First-principles data

1. tetragonal ZnCN2(110)/trigonal CaZn2As2(10-11) interface: r2SCAN+rVV10 work of separation W_sep 0.571 J m-2, smallest cross-interface atomic separation 2.08 Å, interface dipole Δ 0.642 eV
2. CuAu(101)/TaN-ended Ta2N(−12−11) interface: r2SCAN+rVV10 work of separation W_sep 3.10 J m-2, work of adhesion Wad (at most 2γ_metal) 2.81 J m-2, Young's contact angle 0 deg, interfacial separation 2.21 Å
3. hexagonal InGaO3(0001)/cuprite Cu2O(111) interface: r2SCAN+rVV10 work of separation W_sep 1.25 J m-2, smallest cross-interface atomic separation 1.84 Å, interface dipole Δ -0.400 eV
4. fcc Rh(111)/monoclinic Y2SiO5(11-1) interface: r2SCAN+rVV10 (remark: this method failed a lab check: work of separation) work of separation W_sep 1.30 J m-2
5. 1T'-MoTe2(001)/tetragonal HfH2(101) interface: r2SCAN+rVV10 work of separation W_sep 0.888 J m-2, smallest cross-interface atomic separation 2.50 Å, V_CPD 0.972 eV
6. Pm-3m ZrRu(110) on Pnma LaLuO3(100): r2SCAN+rVV10 (remark: this method failed a lab check: work of separation) work of separation W_sep 2.22 J m-2
7. δ-NbN(100)/cubic ZrN(100) interface: r2SCAN+rVV10 work of separation W_sep 3.94 J m-2, smallest cross-interface atomic separation 2.19 Å, V_CPD 0.912 eV
8. tetragonal VNi3(001)/cubic LaAlO3(100) interface, fit 2: r2SCAN+rVV10 (remark: this method failed a lab check: work of separation) work of separation W_sep 2.12 J m-2
9. emplectite BiCuS2(001)/orthorhombic BaTiO3(100) interface: r2SCAN+rVV10 work of separation W_sep 0.572 J m-2, smallest cross-interface atomic separation 1.96 Å, interface dipole Δ 0.00297 eV
10. R-3 ZnTiO3(10-14) on Fm-3m SrO(100), fit 2: r2SCAN+rVV10 work of separation W_sep 0.786 J m-2, smallest cross-interface atomic separation 1.86 Å, interface dipole Δ 1.45 eV
11. hexagonal WSe2(0001)/tetragonal BaCu2O2(100) interface: r2SCAN+rVV10 work of separation W_sep 0.525 J m-2, smallest cross-interface atomic separation 2.45 Å, interface dipole Δ 0.376 eV
12. orthorhombic Sr2PdO3(001)/M'-GdTaO4(010) interface: r2SCAN+rVV10 work of separation W_sep 0.741 J m-2, smallest cross-interface atomic separation 2.56 Å, interface dipole Δ -0.752 eV
13. R-3m SnSb2Te4(0001) on P-3m1 Pd3P2S8(0001): r2SCAN+rVV10 work of separation W_sep 0.0905 J m-2, smallest cross-interface atomic separation 3.43 Å, interface dipole Δ 0.0125 eV
14. R-3m HgIn(10-14) on R-3m RbTbSe2(11-20), fit 2: r2SCAN+rVV10 (remark: this method failed a lab check: work of separation) work of separation W_sep 0.763 J m-2
15. fcc Au(111)/rhombohedral RbLaO2(10-14) interface, fit 2: r2SCAN+rVV10 (remark: this method failed a lab check: work of separation) work of separation W_sep 0.779 J m-2
16. P63/mmc Mg(0001) on I4/mmm ZrH2(112), fit 3: r2SCAN+rVV10 work of separation W_sep 1.51 J m-2, smallest cross-interface atomic separation 2.04 Å, V_CPD 0.649 eV
17. cubic SrTl(110)/tetragonal CuAlS2(101) interface: r2SCAN+rVV10 (remark: this method failed a lab check: work of separation) work of separation W_sep 1.22 J m-2
18. Cmcm HfSi2(010) on P2/c Lu2WO6(001), fit 3: r2SCAN+rVV10 (remark: this method failed a lab check: work of separation) work of separation W_sep 2.10 J m-2
19. Sr(111)/Ta2C(0001) interface: r2SCAN+rVV10 work of separation W_sep 2.13 J m-2, work of adhesion Wad (at most 2γ_metal) 0.859 J m-2, Young's contact angle 0 deg, interfacial separation 3.03 Å
20. hexagonal Nb2GaC(0001)/cubic TiN(100) interface: r2SCAN+rVV10 work of separation W_sep 2.98 J m-2, smallest cross-interface atomic separation 2.21 Å, V_CPD 2.08 eV
21. stannite Cu2CdSnTe4(001)/cubic MgRh2O4(100) interface: r2SCAN+rVV10 work of separation W_sep 1.60 J m-2, smallest cross-interface atomic separation 1.86 Å, interface dipole Δ -0.907 eV
22. Pnma BaSi2O5(100) on P63/mmc MoSe2(0001): r2SCAN+rVV10 work of separation W_sep 0.267 J m-2, smallest cross-interface atomic separation 3.45 Å, interface dipole Δ -0.238 eV
23. hexagonal GaN(10-10)/tetragonal AgTaF6(001) interface: r2SCAN+rVV10 work of separation W_sep 0.867 J m-2, smallest cross-interface atomic separation 2.13 Å, interface dipole Δ 0.570 eV
24. Fm-3m Ag(100) on I4/mmm Rb2HgO2(001): r2SCAN+rVV10 (remark: this method failed a lab check: work of separation) work of separation W_sep 0.311 J m-2